Computed values

amorphous SiOCN with 11% H (modelled as Si40O40N18C10H14), reaction Si-N + HF → Si-F + H-N of one molecule with one Si-N bond, at one 1.73 Å bond picked for a low transition state, with the attacked Si bonded to 2 O, 1 N and 1 C, and the leaving N to 3 Si at angles of 107° and 135° to the bond; r2SCAN+rVV10 (remark: this method missed its lab check on reaction energies; the glass is a bond-switching model; the attacked bond doesn't fully break); product-state energy with the free molecule plus empty glass as the zero of energy (negative = more stable): -0.20 eV
cyclo[C(CH2CH3)(O)CCCHCH]* + O* → cyclo[C(CH2CH3)(O)CCCCH]* + OH* on Ru(10-15); RPBE//rev-vdW-DF2; E_a relative to separately adsorbed reactants: 1.84 eV
amorphous InGaZnO4, O atom (bonded to 2 Ga and 1 Zn; 2.49 Å from the defect) at an O vacancy holding two H (charge 0; as two H on metals; the missing O was bonded to 2 Ga and 1 Zn; nearest metals Ga at 1.9 Å, Zn at 2.1 Å, Ga at 2.5 Å, Ga at 3.1 Å and Zn at 3.4 Å); DFT-r2SCAN (remark: not checked against measurements; a learned potential made the glass; with the core hole its sign may differ); initial-state O 1s core-level shift (CLS) from the mean O binding energy in the defect-free film: -0.07 eV; initial-state O 1s core-level shift (CLS) from the same atom's binding energy in the pristine structure: -0.44 eV
periodic stack of TiO2 and HfO2 (100) layers sharing one rutile lattice, space group P2, 5 then 1 cation planes repeated, stress-free, crystal axes of the rutile prototype; DFT-PBEsol (remark: the same calculation in PBEsol on the r2SCAN+rVV10 structure missed its lab check; the rutile cell can't hold a distortion that may lower it); clamped-ion permittivity ε_∞,a: 6.69; optical dielectric constant along the b axis: 6.76; ε_∞ (E ∥ c): 7.63
tetragonal diplatinum silicide (I4/mmm), [110] tensile deformation with full transverse and shear relaxation; DFT-r2SCAN (remark: past the peak, where the crystal may have given way); volume change at 2.5% tensile strain: 0.7 %
Al at the coincidence interface of Cu(111) with Al-terminated wurtzite AlN(0001), Γ = 1/0.72 atoms/nm², 13:9 interface supercell, twisted by 13.9°, AlN lattice strained -2.2% and -2.2%; RPBE (remark: not checked against measurements; an idealized interface, with no sites tried inside the AlN); minimum segregation energy over all sites, relative to a substitutional site in bulk Cu (negative if bound): 0.00 eV
an isolated pair of neutral Ar and La atoms, lowest electronic state found, head-on collision, by centre-of-mass energy; scalar-relativistic r2SCAN (remark: not checked against measurements); r_min(E = 300 eV): 0.862 Å; r_min(E = 1000 eV): 0.598 Å; r_min(E = 3000 eV): 0.4093 Å
Y- and F-doped o-HfO2 (Pca2₁), Y on 3.12% of cation sites and F on 1.56% of anion sites, relaxed lattice parameters and positions (zero stress), one Hf31YO63F SQS, no configurational averaging; DFT-r2SCAN (remark: not checked against measurements); calculated E_g (counting any defect levels): 4.95 eV